First-principles data

[r²SCAN] Ru₃Ba₂O₈ in C2/m: isochoric specific heat at 298 K = 0.363 J/(g K)
[r²SCAN] Bi₂PtFeZr₂ in I4̄2d: isochoric specific heat at 298 K = 0.168 J/(g K)
[r²SCAN] Cu2As2O7 in C2/c: isochoric specific heat at 298 K = 0.519 J/(g K)
[r2SCAN+rVV10] BiMgSr₂Sb in Cmc2₁: isochoric specific heat at 298 K = 0.228 J/(g K)
[r2SCAN+rVV10] Ba₂Ge₂Se₅ in Pnma: isochoric specific heat at 298 K = 0.265 J/(g K)
[r²SCAN] MgB₄O₇ in Cmcm: isochoric specific heat at 298 K = 0.814 J/(g K)
[r2SCAN+rVV10] Al₂MgSe₄ in I4̄2m: isochoric specific heat at 298 K = 0.399 J/(g K)
[r²SCAN] Zn₂K₂Si₈O₁₉ in C2: isochoric specific heat at 298 K = 0.680 J/(g K)